{"formula": "m-phase Hf0.5Zr0.5O2 (P21/c) with a tin content of 6.25% of all cations", "case": "epitaxially strained to the (001) plane of the polar phase at +2% biaxial strain, in its own lowest-energy orientation, single Hf15Zr15Sn2O64 SQS", "xc": "r2SCAN+rVV10", "average AIM (Bader) charge of Sn [e]": 2.60}